Relaxed structures from a DFT study of Bi on Ge's site at the perfect screw dislocation in Ge (Fd-3m)

They can include metastable forms and reference structures, such as a clean host or a free molecule. Learned potentials proposed many of the starting structures, and made any amorphous part.

The defect in the dipole's cell (BiGe575, net moment 0.9 μB), relaxed in r2SCAN:
576
Lattice="21.2816 -19.7002 2.0054 20.7081 19.7002 -2.014 0 0 16.0607" pbc="T T T"
Ge 30.15 10.288 -0.956
Ge 13.865 6.896 -0.658
Ge 27.805 7.041 -0.706
Ge 13.87 9.354 -0.728
Ge 27.823 9.493 -0.729
Ge 16.189 10.189 -0.581
Ge 16.192 12.647 -0.56
Ge 25.484 13.594 -0.593
Ge 18.55 6.128 -0.48
Ge 25.497 6.191 -0.519
Ge 20.861 6.976 -0.459
Ge 20.854 9.435 -0.513
Ge 23.169 10.284 -0.546
Ge 23.167 12.745 -0.51
Ge 18.503 13.497 -0.482
Ge 25.496 3.733 -0.382
Ge 18.484 15.955 -0.365
Ge 23.199 2.88 -0.296
Ge 18.582 3.671 -0.328
Ge 20.789 16.813 -0.332
Ge 20.729 19.268 -0.095
Ge 16.449 0.373 -0.025
Ge 40.829 0.391 -0.042
Ge 14.193 -0.482 0.061
Ge 5.845 0.477 0.073
Ge 36.179 3.589 0.057
Bi 32.265 3.827 0.133
Ge 5.721 2.924 0.349
Ge 25.737 -3.683 0.415
Ge 14.117 -2.943 0.383
Ge 30.062 0.487 0.367
Ge 28.053 -2.849 0.567
Ge 8.051 3.671 0.608
Ge 11.837 -3.871 0.674
Ge 8.049 6.149 0.72
Ge 11.82 -6.289 0.761
Ge 30.456 -6.973 0.865
Ge 10.358 9.417 1.002
Ge 9.46 -6.958 1.103
Ge 10.363 6.951 1.082
Ge 31.26 7.184 1.08
Ge 31.303 9.598 1.061
Ge 32.769 -6.166 1.211
Ge 12.694 10.191 1.228
Ge 32.756 -3.681 1.304
Ge 28.939 6.313 1.312
Ge 26.663 10.304 1.326
Ge 7.067 -2.767 1.439
Ge 12.757 2.79 1.402
Ge 15.051 6.098 1.4
Ge 17.365 9.386 1.44
Ge 24.341 9.472 1.448
Ge 26.669 12.77 1.367
Ge 15.005 13.492 1.414
Ge 35.083 -2.916 1.522
Ge 28.735 3.889 1.488
Ge 17.371 6.929 1.501
Ge 24.339 7.013 1.497
Ge 19.679 10.235 1.491
Ge 19.674 12.692 1.519
Ge 21.985 13.54 1.519
Ge 4.755 -3.639 1.56
Ge 15.073 3.637 1.561
Ge 22.029 6.161 1.561
Ge 21.96 15.997 1.644
Ge 10.763 -0.567 1.674
Ge 19.752 2.846 1.716
Ge 26.529 2.908 1.692
Ge 22.052 3.701 1.705
Ge 34.977 -0.442 1.762
Ge 26.612 0.438 1.942
Ge 37.312 0.354 1.896
Ge 17.54 -0.459 2.045
Ge 24.358 -0.417 2.016
Ge 2.301 0.434 1.962
Ge 12.979 0.367 1.978
Ge 19.84 0.394 1.995
Ge 6.983 -0.334 2.102
Ge 20.082 -16.854 2.225
Ge 37.177 2.799 2.17
Ge 22.376 -15.99 2.268
Ge 22.225 -3.714 2.308
Ge 17.596 -2.915 2.282
Ge 22.33 -13.533 2.413
Ge 19.949 -7.014 2.438
Ge 22.263 -6.17 2.449
Ge 15.289 -3.755 2.392
Ge 24.529 -2.862 2.355
Ge 4.557 3.74 2.365
Ge 15.332 -13.652 2.535
Ge 17.657 -12.79 2.455
Ge 24.641 -12.688 2.496
Ge 17.643 -10.323 2.521
Ge 24.634 -10.229 2.536
Ge 19.962 -9.475 2.474
Ge 15.303 -6.209 2.53
Ge 26.952 -6.927 2.619
Ge 10.627 -2.888 2.621
Ge 26.95 -9.385 2.679
Ge 29.298 -3.66 2.699
Ge 9.211 3.011 2.739
Ge 12.971 -9.473 2.759
Ge 12.987 -7.027 2.757
Ge 29.29 -6.132 2.814
Ge 32.233 3.94 2.931
Ge 9.111 0.603 3.036
Ge 30.067 0.624 3.008
Ge 32.461 6.349 3.016
Ge 30.131 10.357 3.125
Ge 33.976 -7.053 3.217
Ge 8.29 -6.111 3.188
Ge 11.55 6.109 3.16
Ge 8.314 -3.64 3.29
Ge 31.607 -2.89 3.346
Ge 11.557 3.64 3.312
Ge 13.864 9.393 3.289
Ge 27.816 9.517 3.332
Ge 29.999 3.043 3.375
Ge 13.872 6.927 3.362
Ge 27.799 7.058 3.373
Ge 16.189 10.209 3.42
Ge 16.181 12.669 3.431
Ge 25.481 13.581 3.413
Ge 36.27 -3.739 3.531
Ge 18.545 6.116 3.534
Ge 25.488 6.209 3.518
Ge 20.853 9.427 3.5
Ge 23.168 10.275 3.469
Ge 23.166 12.734 3.501
Ge 18.497 13.508 3.525
Ge 3.554 -2.841 3.624
Ge 16.265 2.811 3.63
Ge 20.857 6.969 3.557
Ge 18.479 15.968 3.64
Ge 38.586 -2.917 3.652
Ge 18.575 3.659 3.687
Ge 25.443 3.753 3.693
Ge 20.785 16.82 3.677
Ge 23.17 2.884 3.764
Ge 38.538 -0.458 3.867
Ge 27.94 -0.348 3.899
Ge 33.932 0.395 3.909
Ge 40.84 0.395 3.938
Ge 20.712 19.274 3.934
Ge 3.394 -0.397 3.958
Ge 20.995 -0.434 4.036
Ge 16.31 0.365 3.999
Ge 23.274 0.428 4.014
Ge 5.649 0.461 4.05
Ge 13.992 -0.496 4.113
Ge 23.541 -16.813 4.246
Ge 18.812 -16.037 4.22
Ge 18.759 -3.74 4.307
Ge 21.063 -2.888 4.285
Ge 31.742 -0.569 4.308
Ge 36.042 3.651 4.295
Ge 18.832 -13.581 4.438
Ge 21.15 -12.731 4.429
Ge 18.787 -6.198 4.44
Ge 25.735 -3.649 4.427
Ge 14.117 -2.94 4.399
Ge 5.731 2.922 4.361
Ge 25.812 -13.505 4.506
Ge 21.137 -10.27 4.484
Ge 16.476 -9.495 4.547
Ge 23.456 -9.426 4.528
Ge 16.473 -7.035 4.522
Ge 23.448 -6.964 4.482
Ge 33.719 2.818 4.496
Ge 14.142 -12.789 4.629
Ge 25.768 -6.117 4.58
Ge 28.05 -2.783 4.554
Ge 28.132 -12.688 4.683
Ge 14.158 -10.329 4.698
Ge 28.129 -10.232 4.701
Ge 11.782 -3.676 4.654
Ge 8.003 3.86 4.661
Ge 8.006 6.278 4.75
Ge 11.775 -6.152 4.77
Ge 30.464 -6.991 4.886
Ge 30.458 -9.45 4.959
Ge 10.365 9.423 5.018
Ge 10.36 6.964 5.09
Ge 31.292 7.079 5.075
Ge 31.325 9.519 5.068
Ge 9.444 -6.899 5.167
Ge 32.819 -6.297 5.212
Ge 32.827 -3.875 5.284
Ge 28.996 6.194 5.333
Ge 12.694 10.203 5.272
Ge 7.079 -2.811 5.424
Ge 12.771 2.752 5.448
Ge 15.049 6.083 5.412
Ge 17.365 9.385 5.442
Ge 26.639 10.334 5.356
Ge 26.647 12.788 5.398
Ge 15.02 13.469 5.432
Ge 35.105 -2.928 5.545
Ge 28.939 3.716 5.494
Ge 17.369 6.926 5.511
Ge 24.328 7.019 5.528
Ge 24.33 9.478 5.475
Ge 19.681 10.235 5.502
Ge 19.677 12.695 5.524
Ge 21.992 13.545 5.528
Ge 4.763 -3.66 5.562
Ge 15.083 3.617 5.581
Ge 22.02 6.167 5.584
Ge 21.971 16.005 5.648
Ge 9.083 0.552 5.677
Ge 19.733 2.849 5.745
Ge 26.638 2.923 5.688
Ge 22.027 3.71 5.746
Ge 35.183 -0.453 5.824
Ge 37.45 0.369 5.933
Ge 26.81 0.472 5.93
Ge 17.534 -0.464 6.013
Ge 6.867 -0.383 5.965
Ge 24.498 -0.398 6.027
Ge 2.303 0.432 6.02
Ge 19.815 0.394 5.988
Ge 12.865 0.325 6.145
Ge 20.016 -16.851 6.197
Ge 37.264 2.815 6.237
Ge 22.335 -16 6.253
Ge 22.241 -3.698 6.327
Ge 17.586 -2.918 6.29
Ge 22.327 -13.542 6.423
Ge 15.283 -3.766 6.412
Ge 24.551 -2.846 6.381
Ge 4.551 3.739 6.358
Ge 17.655 -12.762 6.472
Ge 24.642 -12.696 6.509
Ge 17.647 -10.302 6.539
Ge 24.631 -10.238 6.549
Ge 19.965 -9.461 6.493
Ge 19.957 -7.002 6.457
Ge 15.301 -6.222 6.538
Ge 22.272 -6.157 6.467
Ge 15.333 -13.596 6.582
Ge 26.948 -6.956 6.625
Ge 9.215 2.878 6.603
Ge 12.971 -9.487 6.741
Ge 26.956 -9.422 6.685
Ge 12.977 -7.028 6.72
Ge 29.271 -3.669 6.679
Ge 32.491 3.649 6.748
Ge 29.273 -6.139 6.819
Ge 10.627 -3.015 6.789
Ge 31.731 -0.616 6.947
Ge 32.521 6.126 6.926
Ge 10.731 -0.607 7.066
Ge 30.152 10.295 7.129
Ge 8.262 -6.092 7.242
Ge 31.624 -3.031 7.216
Ge 11.529 6.101 7.167
Ge 33.977 -7.04 7.281
Ge 11.518 3.631 7.293
Ge 27.811 7.052 7.34
Ge 13.871 9.353 7.298
Ge 27.822 9.502 7.317
Ge 8.271 -3.63 7.356
Ge 13.865 6.896 7.37
Ge 16.193 10.183 7.43
Ge 16.2 12.635 7.437
Ge 25.479 13.599 7.448
Ge 36.295 -3.776 7.532
Ge 30.187 2.895 7.451
Ge 25.505 6.199 7.526
Ge 20.85 9.439 7.521
Ge 23.164 10.29 7.493
Ge 23.161 12.75 7.524
Ge 18.507 13.493 7.537
Ge 3.575 -2.843 7.628
Ge 18.547 6.132 7.554
Ge 20.859 6.98 7.58
Ge 18.496 15.95 7.648
Ge 38.598 -2.925 7.671
Ge 16.275 2.82 7.661
Ge 18.575 3.675 7.716
Ge 25.514 3.743 7.696
Ge 20.798 16.811 7.686
Ge 33.88 0.319 7.813
Ge 23.213 2.887 7.766
Ge 38.563 -0.471 7.92
Ge 20.749 19.266 7.917
Ge 3.537 -0.394 7.975
Ge 20.977 -0.43 8.027
Ge 27.849 -0.394 8.046
Ge 16.448 0.373 8.009
Ge 23.277 0.429 7.984
Ge 40.842 0.395 7.973
Ge 14.193 -0.482 8.095
Ge 5.852 0.473 8.097
Ge 23.528 -16.809 8.238
Ge 18.869 -16.026 8.254
Ge 18.754 -3.733 8.319
Ge 21.059 -2.884 8.297
Ge 30.067 0.553 8.326
Ge 36.092 3.618 8.334
Ge 18.84 -13.571 8.447
Ge 21.155 -12.726 8.439
Ge 25.749 -3.669 8.444
Ge 14.117 -2.944 8.416
Ge 5.73 2.921 8.362
Ge 25.814 -13.505 8.526
Ge 21.142 -10.268 8.496
Ge 23.459 -9.425 8.541
Ge 16.465 -7.037 8.541
Ge 23.45 -6.966 8.497
Ge 18.78 -6.193 8.455
Ge 14.145 -12.776 8.649
Ge 16.473 -9.496 8.568
Ge 25.77 -6.131 8.591
Ge 28.068 -2.823 8.591
Ge 33.784 2.736 8.581
Ge 8.056 3.668 8.628
Ge 28.126 -12.669 8.748
Ge 14.144 -10.308 8.718
Ge 28.126 -10.216 8.745
Ge 11.837 -3.872 8.708
Ge 8.049 6.145 8.747
Ge 11.822 -6.291 8.797
Ge 30.461 -6.981 8.893
Ge 30.463 -9.446 8.975
Ge 31.358 6.946 9.031
Ge 10.358 9.409 9.031
Ge 10.363 6.946 9.111
Ge 31.364 9.42 9.054
Ge 9.463 -6.952 9.17
Ge 32.779 -6.186 9.241
Ge 32.789 -3.71 9.334
Ge 28.995 6.279 9.321
Ge 12.694 10.18 9.259
Ge 12.751 2.789 9.433
Ge 29.021 3.861 9.436
Ge 15.046 6.1 9.431
Ge 26.664 10.302 9.368
Ge 26.667 12.769 9.406
Ge 15.031 13.42 9.432
Ge 35.138 -2.998 9.548
Ge 7.063 -2.766 9.483
Ge 17.364 6.936 9.531
Ge 24.345 7.015 9.537
Ge 17.358 9.394 9.469
Ge 24.34 9.475 9.486
Ge 19.673 10.239 9.523
Ge 19.667 12.695 9.549
Ge 4.749 -3.634 9.596
Ge 15.064 3.638 9.594
Ge 22.033 6.164 9.598
Ge 21.978 13.545 9.551
Ge 10.76 -0.566 9.709
Ge 26.729 2.914 9.685
Ge 21.954 16.002 9.677
Ge 35.063 -0.562 9.781
Ge 19.755 2.85 9.757
Ge 22.059 3.703 9.752
Ge 37.364 0.346 9.929
Ge 24.38 -0.404 10.047
Ge 2.317 0.434 9.981
Ge 12.977 0.366 10.01
Ge 19.84 0.396 10.03
Ge 26.642 0.448 9.973
Ge 17.54 -0.461 10.078
Ge 6.979 -0.332 10.138
Ge 20.091 -16.847 10.203
Ge 37.395 2.806 10.2
Ge 22.384 -15.985 10.262
Ge 22.236 -3.705 10.338
Ge 17.594 -2.918 10.314
Ge 22.33 -13.529 10.436
Ge 15.287 -3.764 10.424
Ge 24.541 -2.852 10.384
Ge 4.574 3.741 10.375
Ge 17.663 -12.772 10.489
Ge 24.642 -12.686 10.521
Ge 19.967 -9.466 10.506
Ge 19.955 -7.007 10.468
Ge 22.269 -6.162 10.479
Ge 15.343 -13.617 10.589
Ge 17.649 -10.311 10.555
Ge 24.636 -10.227 10.563
Ge 26.956 -6.926 10.646
Ge 15.301 -6.221 10.562
Ge 26.952 -9.384 10.706
Ge 29.316 -3.662 10.718
Ge 10.624 -2.889 10.655
Ge 12.984 -9.501 10.785
Ge 12.987 -7.05 10.787
Ge 29.296 -6.134 10.839
Ge 9.202 3.011 10.769
Ge 32.623 3.594 10.872
Ge 30.104 0.582 10.965
Ge 32.576 6.074 10.962
Ge 9.107 0.603 11.071
Ge 30.177 10.246 11.119
Ge 33.981 -7.069 11.25
Ge 8.291 -6.116 11.24
Ge 11.546 6.107 11.192
Ge 8.312 -3.642 11.336
Ge 11.549 3.639 11.343
Ge 13.861 9.39 11.325
Ge 31.635 -2.914 11.362
Ge 30.25 2.976 11.355
Ge 13.869 6.925 11.395
Ge 27.839 7.02 11.385
Ge 27.838 9.482 11.352
Ge 25.475 13.584 11.446
Ge 36.328 -3.843 11.532
Ge 25.518 6.195 11.539
Ge 20.846 9.431 11.531
Ge 16.188 10.2 11.462
Ge 23.161 10.28 11.5
Ge 16.184 12.655 11.481
Ge 23.159 12.739 11.534
Ge 18.538 6.123 11.565
Ge 20.852 6.973 11.586
Ge 18.497 13.501 11.564
Ge 38.614 -2.944 11.674
Ge 3.547 -2.836 11.659
Ge 16.256 2.81 11.659
Ge 18.564 3.663 11.716
Ge 25.552 3.737 11.68
Ge 18.48 15.959 11.682
Ge 20.782 16.818 11.718
Ge 23.242 2.884 11.777
Ge 38.593 -0.487 11.882
Ge 27.979 -0.359 11.917
Ge 34.084 0.226 11.901
Ge 3.389 -0.392 11.991
Ge 16.306 0.363 12.029
Ge 23.291 0.429 12.044
Ge 40.885 0.383 11.959
Ge 20.714 19.271 11.979
Ge 13.989 -0.501 12.143
Ge 21.006 -0.43 12.066
Ge 5.644 0.465 12.083
Ge 23.566 -16.812 12.24
Ge 18.964 -16.027 12.243
Ge 18.764 -3.739 12.337
Ge 21.069 -2.885 12.314
Ge 31.806 -0.578 12.256
Ge 36.315 3.633 12.258
Ge 14.114 -2.947 12.429
Ge 5.719 2.926 12.393
Ge 18.853 -13.573 12.464
Ge 25.814 -13.504 12.53
Ge 21.165 -12.721 12.46
Ge 21.147 -10.262 12.513
Ge 23.454 -6.959 12.511
Ge 18.79 -6.196 12.471
Ge 25.745 -3.648 12.454
Ge 34.14 2.605 12.536
Ge 16.484 -9.497 12.584
Ge 23.464 -9.42 12.557
Ge 16.476 -7.037 12.555
Ge 25.774 -6.115 12.608
Ge 28.064 -2.792 12.574
Ge 14.177 -12.794 12.662
Ge 28.133 -12.69 12.71
Ge 14.168 -10.337 12.737
Ge 28.128 -10.235 12.729
Ge 11.779 -3.689 12.683
Ge 7.994 3.859 12.693
Ge 11.777 -6.168 12.793
Ge 8.002 6.278 12.781
Ge 30.46 -7.002 12.914
Ge 30.456 -9.458 12.988
Ge 31.352 6.898 13.049
Ge 10.356 6.963 13.122
Ge 10.361 9.422 13.051
Ge 31.364 9.394 13.073
Ge 9.468 -6.976 13.178
Ge 32.813 -6.316 13.244
Ge 32.827 -3.899 13.315
Ge 12.689 10.201 13.308
Ge 15.046 6.083 13.444
Ge 29.021 6.155 13.362
Ge 26.647 10.32 13.368
Ge 26.652 12.776 13.416
Ge 35.165 -3.111 13.54
Ge 7.071 -2.803 13.457
Ge 12.764 2.751 13.479
Ge 29.062 3.68 13.462
Ge 17.365 6.928 13.547
Ge 24.335 7.012 13.54
Ge 17.361 9.389 13.487
Ge 24.335 9.471 13.494
Ge 19.678 10.235 13.537
Ge 15.018 13.451 13.493
Ge 4.756 -3.656 13.596
Ge 15.076 3.616 13.611
Ge 22.024 6.165 13.603
Ge 19.673 12.695 13.564
Ge 21.988 13.547 13.564
Ge 9.078 0.554 13.712
Ge 26.719 2.9 13.7
Ge 22.043 3.706 13.741
Ge 21.966 16.006 13.689
Ge 35.301 -0.706 13.774
Ge 19.742 2.848 13.755
Ge 37.497 0.329 13.933
Ge 17.534 -0.466 14.04
Ge 6.86 -0.377 14.001
Ge 19.816 0.393 14.012
Ge 26.845 0.45 13.957
Ge 24.516 -0.4 14.056
Ge 2.303 0.433 14.061
Ge 20.15 -16.859 14.203
Ge 12.861 0.323 14.173
Ge 37.522 2.803 14.186
Ge 22.425 -15.996 14.27
Ge 17.585 -2.92 14.318
Ge 15.281 -3.77 14.441
Ge 22.246 -3.696 14.355
Ge 24.559 -2.848 14.409
Ge 4.553 3.741 14.405
Ge 22.344 -13.539 14.451
Ge 17.677 -12.761 14.511
Ge 24.653 -12.691 14.538
Ge 19.975 -9.458 14.525
Ge 19.962 -6.999 14.487
Ge 22.277 -6.155 14.496
Ge 15.366 -13.62 14.606
Ge 17.659 -10.301 14.574
Ge 24.636 -10.235 14.578
Ge 15.299 -6.227 14.568
Ge 9.205 2.88 14.639
Ge 26.96 -9.421 14.714
Ge 12.973 -7.036 14.75
Ge 26.948 -6.957 14.655
Ge 29.264 -3.674 14.705
Ge 12.973 -9.497 14.763
Ge 29.272 -6.142 14.847
Ge 10.627 -3.018 14.813
Ge 31.709 -0.604 14.894
Ge 10.729 -0.609 15.094
Ge 34.218 2.47 15.061
Ge 32.5 6.35 15.138
Ge 8.268 -6.11 15.236
Ge 31.61 -3.016 15.23
Ge 11.527 6.102 15.199
Ge 33.971 -7.042 15.32
Ge 11.512 3.631 15.326
Ge 8.274 -3.644 15.367
Ge 36.29 -3.799 15.607
Ge 33.959 0.122 15.628
Ge 38.59 -2.935 15.715
Ge 3.569 -2.841 15.664
Ge 16.279 2.819 15.684
Ge 29.833 2.823 15.66
Ge 38.551 -0.48 15.959
Ge 3.53 -0.392 16.017
Ge 23.276 0.423 16.005
Ge 20.976 -0.433 16.051
Ge 27.841 -0.429 16.093
Ge 23.534 -16.81 16.295
Ge 19.054 -16.025 16.25
Ge 18.755 -3.732 16.348
Ge 21.06 -2.886 16.324
Ge 18.869 -13.578 16.476
Ge 21.172 -12.721 16.472
Ge 21.15 -10.266 16.527
Ge 23.447 -6.97 16.528
Ge 18.783 -6.191 16.484
Ge 25.815 -13.503 16.56
Ge 16.479 -9.488 16.6
Ge 23.463 -9.426 16.572
Ge 16.467 -7.03 16.571
Ge 25.765 -6.14 16.622
Ge 14.163 -12.753 16.684
Ge 14.145 -10.283 16.748
Ge 28.126 -12.666 16.781
Ge 28.125 -10.213 16.777
Ge 30.461 -9.44 17.007
